DFT results

crystal & space group & functional & principal EFG component Vzz at As [10²¹ V/m²] & ηQ(As) & ν_NQR(⁷⁵As) [MHz] & CQ(⁷⁵As) [MHz] \\
\hline
monoclinic As2O2Cl6 & P2_1/c, No. 14 & r²SCAN+rVV10 & -5.91 & 0.15 & 22.3 & 44.4 \\
RhAsS & Pca21 & r²SCAN+rVV10 & 24.53 & 0.04 & 92.27 & 184.48 \\